First-principles data

When the reaction Zr-O + H2 → Zr-H + H-O of one molecule with one Zr-O bond in vitreous Zr2Al2O7 (at one 2.17 Å bond picked as typical, with the attacked Zr bonded to 7 O, and the leaving O to 1 Al and 2 Zr at angles of 97° and 107° to the bond, before the molecule comes) is calculated with r2SCAN+rVV10 (remark: a learned potential made the glass), the net atomic charge on the attacked Zr (Bader) is 2.66 e and the partial charge (Bader) on the leaving O is -1.42 e.